Calculated properties

| formula | space group | system | functional | remark | result |
|---|---|---|---|---|---|
| ruthenium monosilicide (RuSi) | Pm-3m, #221 | unsupported nanowire of diameter 0.48 nm with its axis along [110], made, wire stoichiometry Ru3Si3, 6 atoms in the 1D unit cell | r²SCAN | this method missed its lab check on elements' work functions; counted from a Fermi level inside its gap | Φ 4.40 eV |
| bare W(110) following oxygen adsorption, 3.5 × 10¹⁴ cm⁻² O added | - | lateral cell area of 0.85 nm² | RPBE//r2SCAN+rVV10 | r2SCAN+rVV10 missed its lab check on level shifts | electron work function 4.58 eV; work function change upon surface modification -0.07 eV |
| molybdenum (Mo) | Im-3m, #229 | substrate-free layer, 1.18 nm thick, parallel to the (111) plane, 13 monolayers | RPBE on rescaled r2SCAN geometries | this method missed its lab check on elements' work functions | Φ 3.74 eV |
| ruthenium metal (Ru) | P63/mmc, #194 | unsupported nanowire of diameter 0.86 nm with its axis along [10-10], made, 20-atom repeat unit | RPBE on rescaled r2SCAN geometries | this method missed its lab check on elements' work functions | Φ 4.15 eV |
| copper (Cu) | Fm-3m, #225 | substrate-free layer, 0.72 nm thick, parallel to the (100) plane, thickness: 4 atomic layers, adsorbate: N (ordered, top side only), coverage: 7.8 atoms/nm² | RPBE on rescaled r2SCAN geometries | this method missed its lab check on elements' work functions | (Φ_top + Φ_bottom)/2 4.39 eV |
| nickel monosilicide (NiSi) | Pnma, #62 | substrate-free layer, 1.84 nm thick, parallel to the (010) plane, thickness: 11 atomic layers, adsorbate: F (ordered, top side only), coverage: 3.5 atoms/nm² | PBEsol on rescaled r2SCAN geometries | this method missed its lab check on elements' work functions | (Φ_top + Φ_bottom)/2 5.09 eV |
| adlayer of cod on Si-terminated IrSi(011) (axes b < a < c) | - | 1.57 nm² cell, cod: 1,5-cyclooctadiene | rev-vdW-DF2 | - | φ (coverage 2.5 nm⁻²) 4.17 eV; mean Bader partial charge summed over each adsorbate, at 2.5 adsorbates per square nanometer -1.27 e; φ (coverage 3.2 nm⁻²) 4.33 eV; mean Bader partial charge summed over each adsorbate, at 3.2 adsorbates per square nanometer -0.77 e; φ (coverage 3.8 nm⁻²) 4.30 eV; mean Bader partial charge summed over each adsorbate, at 3.8 adsorbates per square nanometer -0.83 e |
| Au | Fm-3m | free-standing 3.1 nm thick (100) film, 15 atomic layers | r²SCAN | this method missed its lab check on elements' work functions | Φ 5.10 eV |